CsK2As (Fm-3m, No. 225); r2SCAN+rVV10; magnetic moment per atom 0.00 μB/atom
Ca3P (Pnma); DFT-r2SCAN; magnetic moment per atom 0.25 μB/atom
YbAg5 (F-43m, No. 216); DFT-r2SCAN; magnetic moment per atom 0.00 μB/atom
BaNi2Sb2 (I4/mmm); DFT-r2SCAN; magnetic moment per atom 0.00 μB/atom
β-Sn-type indium antimonide; DFT-r2SCAN; magnetic moment per atom 0.00 μB/atom
OsIr3PtBe3 (P4mm, No. 99); BEEF-vdW; magnetic moment per atom 0.00 μB/atom
Zn4PtO5 (P42/mmc, No. 131); DFT-r2SCAN; magnetic moment per atom 0.00 μB/atom
Na3Zn2SbO6 (C2/m, No. 12); DFT-r2SCAN; magnetic moment per atom 0.00 μB/atom
ThOTe (P4/nmm); DFT-r2SCAN; magnetic moment per atom 0.00 μB/atom
TaZn2 (Fd-3m, No. 227); DFT-r2SCAN; magnetic moment per atom 0.00 μB/atom
CuCrF6 (R-3, No. 148); r2SCANh; magnetic moment per atom 0.12 μB/atom
Li9Pb7 (P4/mmm, No. 123); DFT-r2SCAN; magnetic moment per atom 0.00 μB/atom